First-principles data

monoclinic HfO2 [P21/c], Zr on Hf's site next to interstitial N, charge +2, spin 1/2, about C1 symmetry, nucleus: Hf with 7 O at 2.03 to 2.43 Å, 3.28 Å from the atom with the most spin
functional: HSE06
remark: the isotropic part lacks core polarization
¹⁷⁷Hf HFC principal value Aii (lowest in magnitude): 8.87 MHz
principal component of A(¹⁷⁷Hf) with the second-largest magnitude: 9.01 MHz
largest-magnitude principal value of the ¹⁷⁷Hf hyperfine tensor: 12.5 MHz